## N on Si's site with added H near the interface of SiO2 on Si0.75Ge0.25(001) strained to Si, in the Si<sub>0.75</sub>Ge<sub>0.25</sub>, 8.1 Å away from interface 1
DFT-HSE06 results
remark: one site in one model; the passivant doesn't stay bonded at the defect; not checked against measurements
ΔE(passivation) with H<sub>2</sub> molecules as the source or sink of atoms, for ε<sub>F</sub> at midgap in Si<sub>0.75</sub>Ge<sub>0.25</sub> (negative values exothermic): -0.48 eV

## amorphous gallium zinc oxide with an atomic Ga:Zn ratio of 1:1, Ga atom (bonded to 4 O; 2.38 Å from the defect) at interstitial H (charge +1; as a hydroxyl; nearest metals Ga at 2.4 Å, Ga at 2.5 Å, Zn at 2.8 Å, Zn at 2.8 Å and Ga at 3.0 Å)
DFT-r2SCAN results
remark: not checked against measurements; a learned potential made the glass; without the cell's charged background, about 0.2 eV higher per unit of positive charge; with the core hole its sign may differ
initial-state chemical shift of the Ga 1s binding energy from its mean in the defect-free film: 0.43 eV
Ga 1s BE shift (initial state only, same atom, defective minus pristine): 0.71 eV